DFT results

At the PBEsol level, Ge migration by the interstitial mechanism in 3C-SiC (space group F-43m) (path: the lowest for long-range travel, charge +4) (remark: not checked against measurements) shows a lowest principal value of the migration dipole tensor, P_saddle − ⟨P_ground⟩ with the ground state averaged over its orientations (positive when it dilates the lattice) of -4.0 eV, a middle principal value of the elastic dipole difference between the transition state and the orientational average of the ground state, positive for expansion of 6.0 eV and a max. principal value of the migration dipole tensor, transition state minus orientational average of the ground state (> 0 for expansion) of 11.7 eV.